First-principles data

formula	case	functional	remark	result
amorphous HfO2 with 6.7 OH per nm²	reaction MoO2Cl2 → MoO2Cl* + Cl* at a full inhibitor layer of acetylacetone (enol) (bound by Hacac + OH* → C5H7O2* + H2O; 3.3 per nm²), less one molecule per cell,, 1.19 nm² cell	optB88-vdW//r²SCAN+rVV10	not checked against measurements; one patch of a glass that a learned potential made; the inhibitors move aside, over an unknown barrier; the top may be a constrained point on the way into the layer; the top of the way in, as none of the reaction's own was located	ΔETS (vs. separated reactants) -0.31 eV; increase in TS energy caused by the inhibitor, relative to the uninhibited surface, each at its best site 1.20 eV
amorphous SiO2 surface bearing 4.1 OH groups per nm²	reaction Mo(CO)6 → Mo(CO)5* + CO at a full inhibitor layer of (dimethylamino)dimethyl(octyl)silane (bound by SiMe2(nOct)(NMe2) + H* → SiC10H23* + C2H7N; 2.8 per nm²), less one molecule per cell,, cell footprint 1.45 nm²	optB88-vdW//r²SCAN+rVV10	not checked against measurements; one patch of a glass that a learned potential made; the reference layer relaxed to a lower form; the slab has a lower form	ΔETS (vs. separated reactants) 0.79 eV; activation energy from the adsorbed state 1.54 eV; increase in TS energy caused by the inhibitor, relative to the uninhibited surface, each at its best site 0.65 eV; final-state energy with products adsorbed, relative to reactants at infinite separation 0.17 eV; overall reaction energy, separated reactants to separated products 0.41 eV
clean (100) surface of TiN	reaction InMe3 → C3H8In* + H* (by C-H scission, on the surface's metal atoms; InMe3 = trimethylindium) at a full inhibitor layer of butanethiol (bound by BuSH → C4H9S* + ½ H2; 5.6 per nm²), less one molecule per cell,, cell footprint 1.78 nm²	optB88-vdW//r²SCAN+rVV10	not checked against measurements; from a constrained structure, not a true saddle; the reference layer relaxed to a lower form	ΔETS (vs. separated reactants) 2.13 eV; increase in TS energy caused by the inhibitor, relative to the uninhibited surface, each at its best site 1.59 eV
bare ruthenium(0001)	reaction Ni(dmap)2 → C10H23N2NiO2* + H* (by C-H scission; Ni(dmap)2 = bis(1-dimethylamino-2-propoxo)nickel), cell footprint 1.57 nm²	r²SCAN+rVV10	this method missed its lab check on barriers	ΔETS (vs. separated reactants) -2.98 eV
bare W(110)	reaction MoCl5 → MoCl4* + Cl* at a full inhibitor layer of acetone (bound by acetone → C3H5O* + ½ H2; 4.7 per nm²), 1.48 nm² cell	r²SCAN+rVV10	not checked against measurements; an unconfirmed saddle; the inhibitors move aside, over an unknown barrier	ΔETS (vs. separated reactants) -1.41 eV; increase in TS energy caused by the inhibitor, relative to the uninhibited surface, each at its best site 5.35 eV
bare copper(111)	reaction HfCp(NMe2)3 → C11H22HfN3* + H* (by C-H scission; HfCp(NMe2)3 = (cyclopentadienyl)tris(dimethylamido)hafnium) at a full inhibitor layer of octylphosphonic acid (bound by OctPO3H2 → PC8H18O3* + ½ H2; 5.4 per nm²), less one molecule per cell,, cell footprint 1.48 nm²	r²SCAN+rVV10	not checked against measurements; a surface atom is drawn up, over an unknown barrier; from a constrained structure, not a true saddle; its electronic state is in doubt; the reference layer relaxed to a lower form	ΔETS (vs. separated reactants) 4.57 eV; activation energy from the adsorbed state 5.18 eV; increase in TS energy caused by the inhibitor, relative to the uninhibited surface, each at its best site 5.21 eV